## cubic ZnCr2Te4 (Fd-3m)
optB88-vdW results
density of states within about 0.4 eV of the Fermi energy: 0.225 states/eV per atom
spin polarization around the Fermi energy: 69.55 %
maximum local spin moment: 3.291 Bohr magnetons

## monoclinic Y3Fe7Co2 (C2/m)
HSE12s results
density of states within about 0.4 eV of the Fermi energy: 0.438 states/eV per atom
spin polarization around the Fermi energy: -34.67 %
maximum local spin moment: 3.102 Bohr magnetons

## trigonal Sc2Pd3Al (P-3m1)
HSE06 hybrid DFT results
density of states within about 0.4 eV of the Fermi energy: 0.431 states/eV per atom

## trigonal IrPt4Ni7 (P-3m1)
TM results
density of states within about 0.4 eV of the Fermi energy: 1.229 states/eV per atom
spin polarization around the Fermi energy: -47.60 %
maximum local spin moment: 0.826 Bohr magnetons

## Sc2CoAl8 (P4/mmm)
r²SCAN+SOC results
density of states within about 0.4 eV of the Fermi energy: 0.306 states/eV per atom

## 6R-TaSe2, Si_Se (site 3 of 4), 1-in-16 replacement
r²SCAN+D3(BJ) results
density of states within about 0.4 eV of the Fermi energy: 0.457 states/eV per atom

## orthorhombic NbWIr2 (Pmmm), neutral Va_Nb, 32-site supercell
DFT (PBEsol) results
density of states within about 0.4 eV of the Fermi energy: 0.777 states/eV per atom

## trigonal Ga3Al3N4P2 (P3m1), As_N (site 3 of 4), 1-in-12 replacement
r²SCAN+SOC results
density of states within about 0.4 eV of the Fermi energy: 0.028 states/eV per atom